Simulation summary

crystal; space group; functional; result
CaCuZnGa2; I-4m2; r²SCAN; "per-atom electron population of the occupied Cu(3d) states 9.7; mean energy of the filled copper 3d states measured from the Fermi level -3.14 eV; per-atom electron population of the occupied Zn(3d) states 9.9; mean energy of the filled zinc 3d states measured from the Fermi level -7.54 eV; per-atom electron population of the occupied Ga(4s) states 1.4; mean energy of the filled gallium 4s states measured from the Fermi level -6.53 eV"
C8H6Br2O2; P21/c; r2SCAN+rVV10; "per-atom electron population of the occupied Br(4p) states 5.0; mean energy of the filled bromine 4p states measured from the valence band edge -1.44 eV"
FeNiPd6; P4/mmm; r²SCAN; "per-atom electron population of the occupied Fe(3d) states 6.3; mean energy of the filled iron 3d states measured from the Fermi level -4.09 eV; per-atom electron population of the occupied Ni(3d) states 8.6; mean energy of the filled nickel 3d states measured from the Fermi level -2.36 eV; per-atom electron population of the occupied Pd(4d) states 9.3; mean energy of the filled palladium 4d states measured from the Fermi level -2.90 eV"
C₁₉H₁₆FN₃O; P-1, #2; r2SCAN+rVV10; "per-atom electron population of the occupied C(2p) states 2.8; mean energy of the filled carbon 2p states measured from the valence band edge -4.70 eV; per-atom electron population of the occupied H(1s) states 0.7; mean energy of the filled hydrogen 1s states measured from the valence band edge -5.32 eV; per-atom electron population of the occupied O(2p) states 4.6; mean energy of the filled oxygen 2p states measured from the valence band edge -2.77 eV"